Crystal, Symmetry, Functional, Remark, Formation energy [eV/atom], experimental value
Nb2CoNi3, #65, DFT (PBEsol), -, -0.2, -
Fe2Te, #63, rVV10, -, 0.0, -
Lu6As2Sb3Bi, #12, MACE-MPA-0 (machine-learned potential), -, -1.1, -
monoclinic cobalt monogermanide, -, MS-PBEl, doubtful: it includes the strain energy of another functional's geometry, -0.2, -
fluorite-type stannic oxide, -, DFT-LDA, -, -1.8, "SnO2 (rutile, P42/mnm): formation enthalpy = -138.8 kcal/mol, or -2.006 eV/atom"
Cu3AsS4, #7, r2SCAN meta-GGA, -, -0.2, "Cu3AsS4 (phase not stated): formation enthalpy = -172.2 kJ/mol, or -0.2231 eV/atom (298 K, EMF)"
Sr2ScO3F, P4/nmm, r2SCAN meta-GGA, -, -3.6, -
dihafnium silicide, #140, PET-OMAD-S (machine-learned potential), -, -0.8, formation enthalpy = -0.65 eV/atom (298 K)